At the SOGGA11 level, a substitutional Ca impurity at the Zr site (Ca_Zr) (15-fold site) in D88 Zr5Si3 (1 in 20) shows a density of states within about 0.4 eV of the Fermi level of 0.535 states/eV per atom.
According to r²SCAN, a substitutional Hf impurity at the vanadium site (Hf_V) (site 1 of 2) in VTaNbC3 (P3m1, trigonal) (25% Hf) has a density of states within about 0.4 eV of the Fermi level of 0.368 states/eV per atom.
According to r²SCAN+SOC, Sr2MgPt4Ga3 (P-4m2, tetragonal) has a density of states within about 0.4 eV of the Fermi level of 0.420 states/eV per atom.
According to GGA-PBEsol, Pb substituting for Bi in Ba4ScBi3O12 (Im-3m) (1 in 6) (remark: doubtful: the cells may differ in a second way, such as a distortion that only some of them made, so their differences needn't come from the stated change) has a density of states within about 0.4 eV of the Fermi level of 0.125 states/eV per atom.
At the HSE level, a neutral Ge vacancy (V_Ge) in Ag3GeS4 (Pmn21, orthorhombic) (32-atom cell) shows a density of states within about 0.4 eV of the Fermi level of 0.386 states/eV per atom.
According to HSE, Sc3NiGa3Ge2 (P31m) has a density of states within about 0.4 eV of the Fermi level of 0.388 states/eV per atom.
According to HSE, NiCu2Si (I-4m2) has a density of states within about 0.4 eV of the Fermi level of 0.297 states/eV per atom.
According to LDA+U, KLi2NiO2 (I4/mmm) (remark: doubtful: the average over energy may be far from the value at the Fermi level itself, and can even change the other way) has a density of states within about 0.4 eV of the Fermi level of 0.430 states/eV per atom.
At the rVV10 level, a neutral Zn vacancy (V_Zn) (next to 2 Ni and 7 Zn) in NiZn6 (Cmcm, orthorhombic) (28-atom cell) shows a density of states within about 0.4 eV of the Fermi level of 0.319 states/eV per atom.
According to r²SCAN+D3(BJ), Hf3ZrTaS6Se4 (Cm, monoclinic) has a density of states within about 0.4 eV of the Fermi level of 0.253 states/eV per atom and an energy of mixing from Hf3Zr2S6Se4 and Hf3Ta2S6Se4 in the Cm structure of 6.807 meV/atom.
According to GGA-PBEsol, a neutral Ge-on-Rh antisite (Ge_Rh) in Y3RhGe3 (P-1, triclinic) (28-atom cell) has a density of states within about 0.4 eV of the Fermi level of 0.544 states/eV per atom.
According to r²SCAN, a neutral Ga-on-Cu antisite (Ga_Cu) in Cu2MnGaSe4 (I-42m, tetragonal) (32-atom cell) has a density of states within about 0.4 eV of the Fermi level of 0.299 states/eV per atom, a spin polarisation near the Fermi level of 55.78 %, a net spin moment of the cell of 18 μB and a largest spin moment on one atom of 4.309 μB.
According to r²SCAN+SOC, a substitutional Ti impurity at the Zr site (Ti_Zr) (next to 2 Ni and 10 Si) in Zr2NiSi3 (Fmmm, orthorhombic) (1 in 8) has a density of states within about 0.4 eV of the Fermi level of 0.286 states/eV per atom.
According to HSE, Lu substituting for Y in YRhAu2 (P4/mmm) (1 in 8) has a density of states within about 0.4 eV of the Fermi level of 0.146 states/eV per atom.
At the GGA-PBEsol level, a neutral Al vacancy (next to 6 Al, 2 Co, 4 Ni and 2 Ru) in Ru3CoNi2Al6 (Amm2) (24-atom cell) shows a density of states within about 0.4 eV of the Fermi level of 0.672 states/eV per atom.
According to r²SCAN+SOC, Ta substituting for Nb (6-fold site) in Nb3Si2 (P4/mbm) (1 in 18) has a density of states within about 0.4 eV of the Fermi level of 0.539 states/eV per atom.
According to r²SCAN+SOC, a substitutional Nb impurity at the vanadium site (Nb_V) in L12 VCo3 (1 in 8) has a density of states within about 0.4 eV of the Fermi level of 0.805 states/eV per atom.
At the GGA-PBEsol level, a substitutional vanadium impurity at the Nb site in Ti2NbZn (P4/mmm, tetragonal) (1 in 8) shows a density of states within about 0.4 eV of the Fermi level of 1.040 states/eV per atom.
According to GGA-PBEsol, a substitutional Au impurity at the Ni site (Au_Ni) (site 6 of 6) in Ni6Cu7Al (Amm2, orthorhombic) (16.7% Au) has a density of states within about 0.4 eV of the Fermi level of 0.877 states/eV per atom, a spin polarisation near the Fermi level of -8.64 % and a largest spin moment on one atom of 0.197 μB.
At the SOGGA level, Hf substituting for Ta (site 2 of 2) in Ta5Nb3C8 (P4/mmm) (1 in 10) shows a density of states within about 0.4 eV of the Fermi level of 0.319 states/eV per atom.
At the BEEF-vdW level, CrPd6Sn (P4/mmm) shows a density of states within about 0.4 eV of the Fermi level of 0.942 states/eV per atom, a spin polarisation near the Fermi level of 43.41 % and a largest spin moment on one atom of 3.167 μB.
At the r²SCAN level, Ta substituting for Nb in Nb2Mn3Al (P63/mmc) (1 in 12) shows a density of states within about 0.4 eV of the Fermi level of 0.956 states/eV per atom, a spin polarisation near the Fermi level of -5.46 %, a net spin moment of the cell of 27.89 μB and a largest spin moment on one atom of 2.482 μB.
At the LDA level, a neutral Ni-on-Pt antisite (Ni_Pt) in PtPdNi2Si2 (P4mm, tetragonal) (24-atom cell) shows a density of states within about 0.4 eV of the Fermi level of 0.216 states/eV per atom.
According to OFR2, a substitutional Re impurity at the Si site (Re_Si) in tantalum disilicide (P3112, trigonal) (1 in 18) has a density of states within about 0.4 eV of the Fermi level of 0.359 states/eV per atom.